We ran rVV10 on the point defect Cr_{V} (6-fold site) in trigonal Mo2V2STe7 (P3m1) (1/6 substitution) and found that its lattice constant a is 3.569 Å, its lattice constant c is 27.61 Å, its mean distance from the doped site to its 6 nearest neighbours is 2.704 Å and its change in volume per atom is -0.442 %.